r2SCAN-D4//PBE0-D3(BJ) predicts that the gas-phase reaction [Zr(SH)4]2 → 2 Zr(SH)4 (remark: not checked against measurements) has an enthalpy change of dissociation at 298 K of 123.1 kJ/mol.
r2SCAN-D4//PBE0-D3(BJ) predicts that the gas-phase reaction [AlCl2(NMe2)]2 → 2 AlCl2(NMe2) (remark: not checked against measurements) has an enthalpy change of dissociation at 298 K of 270.3 kJ/mol.
r2SCAN-D4//PBE0-D3(BJ) predicts that the gas-phase reaction [W(OMe)5]2 → 2 W(OMe)5 (remark: not checked against measurements; a ground state's spin is unsure) has an enthalpy change of dissociation at 298 K of 159.4 kJ/mol.
r2SCAN-D4//PBE0-D3(BJ) predicts that the gas-phase reaction [GaH2I]2 → 2 GaH2I (remark: not checked against measurements) has an enthalpy change of dissociation at 298 K of 97.5 kJ/mol.
CCSD(T)//PBE0-D3(BJ) gives the gas-phase reaction [Ag(NEtMe)]2 → 2 Ag(NEtMe) (remark: not checked against measurements) an enthalpy change of dissociation at 298 K of 207.4 kJ/mol.
CCSD(T)//PBE0-D3(BJ) predicts that the gas-phase reaction [BeCl2]2 → 2 BeCl2 (remark: not checked against measurements) has an enthalpy change of dissociation at 298 K of 103.0 kJ/mol.
r2SCAN-D4//PBE0-D3(BJ) gives the gas-phase reaction [B(vinyl)Cl2]2 → 2 B(vinyl)Cl2 (remark: not checked against measurements; the dimer is a loose pair) an enthalpy change of dissociation at 298 K of 14.8 kJ/mol.
ωB97M-V//PBE0-D3(BJ) gives the gas-phase reaction [Ca(NMe2)2]2 → 2 Ca(NMe2)2 (remark: not checked against measurements) an enthalpy change of dissociation at 298 K of 270.7 kJ/mol, a Δ_rG (298 K, 1 bar) of 214 kJ/mol, a Δ_rG (500 K, 1 bar) of 176 kJ/mol and a Δ_rG (700 K, 1 bar) of 138 kJ/mol.
ωB97M(2)//PBE0-D3(BJ) gives the gas-phase reaction [Zn(SiMe3)2]2 → 2 Zn(SiMe3)2 (remark: not checked against measurements; the dimer is a loose pair) an enthalpy change of dissociation at 298 K of 71.0 kJ/mol.
ωB97M-V//PBE0-D3(BJ) gives the gas-phase reaction [Mo(NH2)5]2 → 2 Mo(NH2)5 (remark: not checked against measurements; spin-contaminated; a ground state's spin is unsure) an enthalpy change of dissociation at 298 K of 47.2 kJ/mol, a Δ_rG (298 K, 1 bar) of -16 kJ/mol, a Δ_rG (500 K, 1 bar) of -63 kJ/mol and a Δ_rG (700 K, 1 bar) of -110 kJ/mol.
ωB97M-V//PBE0-D3(BJ) predicts that the gas-phase reaction [LiEt]2 → 2 LiEt has an enthalpy change of dissociation at 298 K of 186.5 kJ/mol, a Δ_rG (298 K, 1 bar) of 138 kJ/mol, a Δ_rG (500 K, 1 bar) of 103 kJ/mol and a Δ_rG (700 K, 1 bar) of 68 kJ/mol.
ωB97M(2)//PBE0-D3(BJ) predicts that the gas-phase reaction [LiMe]2 → 2 LiMe has an enthalpy change of dissociation at 298 K of 181.9 kJ/mol.
ωB97M-V//PBE0-D3(BJ) gives the gas-phase reaction [SiMe2]2 → 2 SiMe2 (remark: not checked against measurements) an enthalpy change of dissociation at 298 K of 202.9 kJ/mol, a Δ_rG (298 K, 1 bar) of 148 kJ/mol, a Δ_rG (500 K, 1 bar) of 109 kJ/mol and a Δ_rG (700 K, 1 bar) of 70 kJ/mol.
ωB97M(2)//PBE0-D3(BJ) gives the gas-phase reaction [VPh4]2 → 2 VPh4 (remark: not checked against measurements; a ground state's spin is unsure; the dimer is a loose pair) an enthalpy change of dissociation at 298 K of 65.1 kJ/mol.
PBE0-D3(BJ) predicts that the gas-phase reaction [BMe2Cl]2 → 2 BMe2Cl (remark: not checked against measurements; the dimer is a loose pair) has an enthalpy change of dissociation at 298 K of 11.0 kJ/mol and an entropy of reaction, ΔS_rxn (T = 298 K, P = 1 bar) of 133 J/(mol K).
CCSD(T)//PBE0-D3(BJ) gives the gas-phase reaction [Sb(OH)3]2 → 2 Sb(OH)3 (remark: not checked against measurements) an enthalpy change of dissociation at 298 K of 68.8 kJ/mol.
ωB97M-V//PBE0-D3(BJ) gives the gas-phase reaction Nb2F10 → 2 NbF5 (remark: not checked against measurements) a ΔH_d at 298 K (dissociation) of 93.3 kJ/mol.
PBE0-D3(BJ) gives the gas-phase reaction [InMe2(OiPr)]2 → 2 InMe2(OiPr) (remark: not checked against measurements) an enthalpy change of dissociation at 298 K of 203.9 kJ/mol and an entropy of reaction, ΔS_rxn (T = 298 K, P = 1 bar) of 223 J/(mol K).
CCSD(T)//PBE0-D3(BJ) predicts that the gas-phase reaction [Ga(OMe)]2 → 2 Ga(OMe) (remark: not checked against measurements) has an enthalpy change of dissociation at 298 K of 126.7 kJ/mol.
ωB97M(2)//PBE0-D3(BJ) predicts that the gas-phase reaction [Sn(NEt2)2]2 → 2 Sn(NEt2)2 (remark: not checked against measurements) has an enthalpy change of dissociation at 298 K of 132.6 kJ/mol.
ωB97M(2)//PBE0-D3(BJ) predicts that the gas-phase reaction W2O2Cl8 → 2 WOCl4 (remark: not checked against measurements) has a ΔH_d at 298 K (dissociation) of 53.2 kJ/mol.
PBE0-D3(BJ) gives the gas-phase reaction Mo2O2Cl6 → 2 MoOCl3 (remark: not checked against measurements; a ground state's spin is unsure) a ΔH_d at 298 K (dissociation) of 110.7 kJ/mol and a ΔS_reaction (T = 298 K, P = 1 bar) of 217 J/(mol K).
ωB97M-V//PBE0-D3(BJ) gives the gas-phase reaction [ZnMe(NMe2)]2 → 2 ZnMe(NMe2) (remark: not checked against measurements) an enthalpy change of dissociation at 298 K of 123.9 kJ/mol, a Δ_rG (298 K, 1 bar) of 72 kJ/mol, a Δ_rG (500 K, 1 bar) of 36 kJ/mol and a Δ_rG (700 K, 1 bar) of 0.0 kJ/mol.
ωB97M(2)//PBE0-D3(BJ) predicts that the gas-phase reaction [Zn(tBu)2]2 → 2 Zn(tBu)2 (remark: not checked against measurements; the dimer is a loose pair) has an enthalpy change of dissociation at 298 K of 35.9 kJ/mol.